Calculations on a (1 0 1)-oriented surface of Sc2Ta3Ge4 [Pnma, no. 62] with r2SCAN yield a work function φ of 3.95 eV.
Calculations on LuZr3N4 [Pm-3m, no. 221] with LDA yield a modulus of rigidity of 176 GPa and an elastic modulus (E) of 434 GPa.